First-principles data

At the r2SCAN level, orthorhombic PtNb$_4$(100) (Fmmm) (3.4 Å thick film) shows a surface energy σ of 2.51 J m-2.

At the HSE06 level, Ni-site Pt (Pt$_{\mathrm{Ni}}$) in hexagonal NiCo$_3$ (P6$_3$/mmc) (1-in-6 replacement) (remark: doubtful: the cells may be in different spin or electronic states, so their differences needn't come from the stated change) shows a N(E) within ~0.4 eV of E$_F$ of 0.321 states/eV per atom, a spin polarization near E$_F$ of -42.85 %, a M$_{tot}$ per cell of 38.34 μB and a largest atomic spin magnetic moment of 2.140 μB.

At the r2SCAN level, monoclinic CdZn$_3$Mn$_3$Sc$_2$ (Cm) shows a mean Zn–neighbor distance (13 nearest neighbors) of 2.862 angstrom and a mean Cd–neighbor distance (13 nearest neighbors) of 2.885 angstrom.

According to WC, In-site Hg (Hg$_{\mathrm{In}}$) (site 2 of 2) in rhombohedral In$_2$ScNaCl$_6$ (R3) (1-in-8 replacement) has a M$_{tot}$ per cell of 1 μB and a largest atomic spin magnetic moment of 0.345 μB.

According to LDA, Zn-site Pb (Pb$_{\mathrm{Zn}}$) in Zn$_2$SiO$_4$-II (1-in-8 replacement) (remark: doubtful: it includes the strain energy of another functional's geometry) has a substitution energy E$_{sub}$ of 1.82 eV.

At the HISS+SOC level, the (010) surface of CdZn3Te4 (Cm) (10.9 Å film) shows an IP of 5.76 eV.

At the HISS+SOC level, a sheet of Y2OBr2 (C2/m) (1 layer) shows a calculated E$_g$ (direct) of 0.671 eV.

According to r2SCAN+D3(BJ), rhombohedral IrSc$_6$O$_{12}$ (R$\bar{3}$) has a formation enthalpy of -3.24 eV per atom.

At the SevenNet-0 (machine-learned potential) level, trigonal Sn$_2$BO$_3$Cl (P321) shows an atomic volume of 18.8 Å3/atom.

At the rSCAN level, a neutral Bi vacancy in Zr2BiO2 (I4/mmm) (25-atom cell) shows a N(E) within ~0.4 eV of E$_F$ of 0.391 states/eV per atom.

At the PBEsol level, tetragonal Bi$_4$Sr$_4$K$_2$RbCs (I4mm) shows an atomic volume of 46.1 Å3/atom.

At the HISS+SOC level, hexagonal WN$_2$(10$\bar{1}$1) (P6$_4$22) (11.9 Å thick film) shows an IP of 5.46 eV.

At the PBEsol level, tetragonal Ni$_3$CoPd$_2$Fe$_2$Mn$_4$ (I4mm) shows a formation enthalpy of 0.03 eV per atom.

At the r2SCAN level, tetragonal FeMnSr$_3$O$_7$ (I4mm) shows a lattice parameter along the a axis of 3.827 angstrom and a cell parameter along the c axis of 19.95 angstrom.

According to rev-vdW-DF2, Te-site Se (Se$_{\mathrm{Te}}$) (site 1 of 3) in trigonal TiHf$_2$Te$_6$ (P$\bar{3}$m1) (1-in-24 replacement) has a N(E) within ~0.4 eV of E$_F$ of 0.357 states/eV per atom.

According to PBEsol+DMFT, tetragonal CrWB$_2$(100) (I4$_1$md) (4.5 Å thick film) has a highest long-lived on-site d-electron moment in the paramagnetic (PM) phase of 1.101 μB, a maximum instantaneous local moment of a d shell of 2.297 μB and a quasiparticle mass enhancement of 1.752.

According to r2SCAN, orthorhombic NiZr$_2$Si$_3$ (Fmmm) has a N(E) within ~0.4 eV of E$_F$ of 0.260 states/eV per atom.

At the r2SCAN+rVV10 level, a 2D form of monoclinic GeSbSe (C2/m) (2-layer stack) shows a calculated E$_g$ (direct) of 0.941 eV.

According to r2SCAN+rVV10, rhombohedral Sn$_2$Te$_2$Se (R$\bar{3}$m) has a lattice parameter along the a axis of 4.169 angstrom, a cell parameter along the c axis of 29.70 angstrom, a volumetric mass density of 6.369 g/cm³, a mean nearest-neighbour (NN) spacing of 2.941 angstrom and an average layer-to-layer distance of 9.899 angstrom.

According to PBEsol, Ba2Au5SbAs2 (P-4m2) (remark: doubtful: the cell and its end members may not have kept one structure) has an excess enthalpy over a mechanical mixture of P$\bar{4}$m2 Ba$_2$Au$_5$As$_3$ and P$\bar{4}$m2 Ba$_2$Au$_5$Sb$_3$ of 20.36 meV/atom.

According to HSE06, orthorhombic CoZrSi(010) (Pnma) (5.7 Å thick film) has a N(E) within ~0.2 eV of E$_F$ of 0.415 states/eV per atom.

At the MACE-MPA-0 (machine-learned potential) level, a neutral Nb vacancy (V$_{\mathrm{Nb}}$) in monoclinic WNb$_2$S$_5$Se (Cm) (36 atoms per supercell, pure elements as reference) (remark: doubtful: it includes the strain energy of another functional's geometry) shows a defect formation energy of 5.10 eV.

According to LDA, orthorhombic RuCo$_2$Ti$_3$Si$_3$ (Amm2) (remark: doubtful: it includes the strain energy of another functional's geometry) has an excess enthalpy over a mechanical mixture of P$\bar{6}$2m TiCoSi and P$\bar{6}$2m TiRuSi of 6.561 meV/atom.

At the MACE-MPA-0+D3(BJ) (machine-learned potential) level, monoclinic Ga$_3$In$_3$P$_2$Sb$_2$As$_2$ (C2) shows a Voigt–Reuss–Hill shear modulus of 25.79 GPa, a VRH Young's modulus of 67.78 GPa, an ω$_{max}$(Γ) of the simulation cell of 318.6 1/cm, an excess enthalpy over a mechanical mixture of C222 In$_3$Ga$_3$P$_2$Sb$_4$ and C222 In$_3$Ga$_3$P$_2$As$_4$ of 5.923 meV/atom, a VRH Poisson's ratio of 0.314 and a Vickers hardness (empirical model) of 3.894 GPa.

At the LDA level, orthorhombic AlTi$_2$(010) (Pnma) (9.0 Å thick film) shows a work function of 4.10 eV.

At the r2SCAN+SOC level, In-site Tl (Tl$_{\mathrm{In}}$) (site 2 of 3) in hexagonal In$_2$Pt$_3$ (P6$_3$/mmc) (1-in-16 replacement) (remark: doubtful: it includes the strain energy of another functional's geometry) shows a substitution energy E$_{sub}$ of 1.09 eV.

At the r2SCAN level, tetragonal RuNb$_2$(001) (I4/mmm) (14.4 Å thick film) shows a mean nearest-neighbour (NN) spacing of 2.718 angstrom, a film thickness measured between the outermost atomic centers of 12.62 angstrom and a minimum nearest-neighbour distance of 2.672 angstrom.

At the MVS level, tetragonal Ni$_4$CaGe$_6$(001) (I$\bar{4}$2m) (4.4 Å thick film) shows a work function of 4.65 eV.

According to PBEsol, tetragonal WU$_2$(100) (I4/mmm) (6.8 Å thick film) has a calculated bandgap energy of 0.00 eV.

At the PBEsol level, monoclinic Mg$_5$SrSe$_5$S (Cm) shows a formation enthalpy of -1.39 eV per atom.

According to MACE-MPA-0 (machine-learned potential), O-site P (P$_{\mathrm{O}}$) (next to 1 Zn) in orthorhombic ZnSr$_2$O$_3$ (Immm) (1-in-15 replacement) has a substitution energy E$_{sub}$ of 5.31 eV.

According to PBEsol, a neutral Lu vacancy (V$_{\mathrm{Lu}}$) (site 2 of 3) in monoclinic Lu$_3$Y$_2$LaO$_9$ (Cm) (30 atoms per supercell, pure elements as reference) has a defect formation energy of 12.72 eV.